According to r²SCAN+rVV10, the band of the symmetric C-H stretch of CH3 bonded to C (2 modes per cell) at the reacting site after the step O-H* + Ru(EtCp)(dmpd) → O-Ru(dmpd)* + EtCpH (dmpd = 2,4-dimethylpentadienyl) on (101) surface of α-cristobalite SiO2 with 4.9 Q³ silanols/nm² (cell area 1.6 nm²) (remark: the product may have lower forms) has an average length of the bonds undergoing the stretching vibration of 1.094 Å and a Cartesian harmonic force constant k coupling the two atoms along their bond of 29.5 eV/Å².